Computed values

At the LAK on r2SCAN geometries level, an O atom (bonded to 2 Ga and 1 Zn; 3.94 Å from the defect) at interstitial H (charge -1; as a hydroxyl; nearest metals Ga at 2.4 Å, In at 2.5 Å, In at 2.7 Å, In at 2.9 Å and In at 3.1 Å) in glassy InGaZnO₄ (remark: such values missed their lab check; a learned potential made the glass; metals trap two of the electrons, and in HSE06 such forms are almost never as stable as charge +1; includes a lasting rearrangement of the glass) shows a quadrupole coupling C_Q of ¹⁷O of 5.28 MHz.